[PBEsol] ZnGePAs (space group No. 160), (11-20)-oriented surface, 7.8 Å film: VBM depth below vacuum = 5.08 eV
[PBE+D3(BJ)] WMoS4 (space group No. 12), ultrathin sheet, 1 layer: VBM depth below vacuum = 5.77 eV
[PBE0@PBE] InGaAlN3 (space group P21), (001) surface, 9.8 Å film: VBM depth below vacuum = 7.30 eV
[PBEsol] GaN (gallium nitride), (10-10) slab, about 8 Å thick, with B for the outermost Ga: VBM depth below vacuum = 6.01 eV